Simulation summary

Compound & Space group & System & Functional & Mean electron mass [m_e] \\
\hline
ordered Ga$_{0.625}$Al$_{0.375}$Se & No. 156 & +1% (0001) biaxial strain & PBE+D3(BJ) & 0.48 \\
ordered Sn$_{0.25}$Si$_{0.75}$C & No. 215 & -0.5% (111) biaxial strain & GGA-PBE & 0.57 \\